the (10-10) Hf6NiSb2 surface (P-62m) (no spin) was studied in DFT (PBEsol), where its electron work function equals 4.09 eV. Within r2SCAN meta-GGA, the (010) Tb2NiRh2 surface (Cmce) (no spin) is found to have an electron work function of 3.13 eV. the (103) MnFeGa surface (Pnma) was studied in r2SCAN meta-GGA, where its electron work function equals 4.36 eV. the (20-25) Nb3O surface (R-3c) was studied in r2SCAN meta-GGA, where its electron work function equals 3.67 eV. Within r2SCAN meta-GGA, the (11-20) surface of RuIr2Si2 (P-3m1) is found to have an electron work function of 4.92 eV. Within r2SCAN meta-GGA, the (301) Ho2Cu2Zn surface (P4/mbm) is found to have an electron work function of 3.36 eV. The (11-21) surface of SrAl5 (P6/mmm) was studied in r2SCAN+rVV10, where its electron work function equals 3.80 eV. the (001) Hf3As surface (C2/c) was studied in r2SCAN meta-GGA, where its electron work function equals 3.37 eV. Within r2SCAN meta-GGA, the (10-14) Sc4ZrN4 surface (R-3m) is found to have an electron work function of 2.73 eV. Within r2SCAN meta-GGA, the (210) surface of FeB-type HfSi (Pnma) is found to have an electron work function of 4.15 eV. Within r2SCAN meta-GGA, the (11-20) SmPt2Cu3 surface (P6/mmm) is found to have an electron work function of 4.12 eV. Within r2SCAN meta-GGA, the (100) surface of Pr4Cu3Bi8 (P-42m) is found to have an electron work function of 3.97 eV. Within r2SCAN meta-GGA, the (110) WMo8 surface (I4/mmm) is found to have an electron work function of 4.58 eV. the (001) GaSb surface (P4/nmm) was studied in r2SCAN+rVV10, where its electron work function equals 4.82 eV. In experiments on GaSb (zincblende, F-43m), the work function is 4.76 eV. Within r2SCAN meta-GGA, the (101) surface of YPd2Ge (Pnma) is found to have an electron work function of 3.18 eV. Within r2SCAN meta-GGA, the (103) Ti2Rh3Cu surface (P4/mmm) is found to have an electron work function of 4.47 eV. the (10-10) Ti5CuSb3 surface (P6_3/mcm) was studied in r2SCAN meta-GGA, where its electron work function equals 4.33 eV. Within r2SCAN meta-GGA, the (310) ScZr4N4 surface (I4/m) is found to have an electron work function of 2.64 eV. Within r2SCAN meta-GGA, the (210) D03 Fe3Ga surface (Fm-3m) is found to have an electron work function of 4.36 eV. The (110) surface of ScPt2In (Fm-3m) was studied in r2SCAN meta-GGA, where its electron work function equals 4.16 eV. Within r2SCAN meta-GGA, the (001) Mn11Ge8 surface (Pnma) is found to have an electron work function of 4.23 eV. the (10-4) Pd7Se2 surface (P2_1/c) was studied in r2SCAN+rVV10, where its electron work function equals 5.05 eV. the (111) Hf8C3N2 surface (C2/m) was studied in r2SCAN meta-GGA, where its electron work function equals 3.43 eV. Within r2SCAN meta-GGA, the (100) ZrCr5P3 surface (P2_1/m) is found to have an electron work function of 4.25 eV.